| compound | symmetry | case | method | remark | result |
|---|---|---|---|---|---|
| Zr3Pd3PtAs4 | Cm, No. 8 | - | PET-MAD-S 1.6 (machine-learned potential) | - | frequency of the highest optical mode at Γ in the computed cell 233.4 1/cm; ΔH_mix relative to Zr3Pt4As4 (I-42m) and Zr3Pd4As4 (I-42m) 4.566 meV atom⁻¹ |
| ordered AlP0.5As0.5 | C2/m, No. 12 | neutral phosphorus-site vacancy (VP), 32-atom supercell, referenced to the pure elements | GGA-PBEsol | - | energy of formation 1.9 eV |
| Ba2ZnAgPb2 | C2/m, No. 12 | - | GGA-PBEsol | - | calculated density 7.417 g/cc; average nearest-neighbor distance ⟨dNN⟩ 3.037 angstrom; cell length a 21.11 angstrom; b-axis lattice constant 4.763 angstrom; length of lattice vector c 8.358 angstrom; angle between the a and c axes of the conventional cell 113.2 degrees |
| Cs2IrOCl5 | Cmcm, No. 63 | fluorine on the oxygen site (FO), 1 out of 4 | DFT-LDA | - | total spin moment ms of the cell 6.991 μ_B; maximum site-projected spin moment 0.920 μ_B |
| Mg6LaSc | P4/mmm, No. 123 | tungsten on the scandium site (WSc), 1 out of 4 | r2SCAN+rVV10+SOC | doubtful: it includes the strain energy of another functional's geometry | substitutional energy 3.5 eV |
| La3Pd | - | (100) thin film, ~7 Å thick, outermost La replaced by Y | GGA-PBEsol | - | electron work function 3.1 eV |
| TiCu3S4 | I-42m, No. 121 | neutral copper-site vacancy (VCu) (site 1 of 2), 32-atom supercell, referenced to the pure elements | DFT-LDA | doubtful: it includes the strain energy of another functional's geometry | energy of formation 1.6 eV |
| (100)-oriented MoNi8 surface | I4/mmm, No. 139 | film 14.9 angstroms in thickness | HISS | doubtful: the cells may be in different spin or electronic states, so their differences needn't come from the stated change | electron work function 4.8 eV |
| ordered Hf0.75Zr0.25S1.25Te0.75 | Pm, No. 6 | bismuth on the tellurium site (BiTe) (next to 2 Hf and 1 Zr), 1 out of 6 | r2SCAN+rVV10 | doubtful: it includes the strain energy of another functional's geometry | substitutional energy 1.5 eV |
| BeZn3Se4 | P-43m, No. 215 | gallium on the zinc site (GaZn), 1 out of 12 | r2SCAN+rVV10 | - | total spin moment ms of the cell 0.926 μ_B; maximum site-projected spin moment 0.246 μ_B |
| Na4InBr5 | - | (100) film, about 14 Å thick ({310} on the underlying cubic axes), with Ag for the outermost Na | HISS | - | calculated direct band gap 3.188 eV |
| Pd8In | I4/mmm | (110) surface, 5.9 Å film | BEEF-vdW | doubtful: it includes the strain energy of another functional's geometry | surface energy σ 1.4 J/m² |
| Ge2Si5C | Cm, No. 8 | tin on the silicon site (SnSi) (site 4 of 5), 1 out of 30 | BEEF-vdW | - | mean density of states in a window of roughly ±0.4 eV centred on EF 0.070 states/eV per atom |
| Ta3Se4 | P63/m, No. 176 | - | HSE06 hybrid DFT | doubtful: it includes the strain energy of another functional's geometry | heat of formation -0.9 eV per atom |
| Ni2ZnAl2 | P-3m1 | (0001) surface, 9.7 Å film | r2SCAN meta-GGA | - | electron work function 4.4 eV |
| Hf2GeSb | P63/mmc, No. 194 | - | HISS | - | mean density of states in a window of roughly ±0.4 eV centred on EF 0.360 states/eV per atom |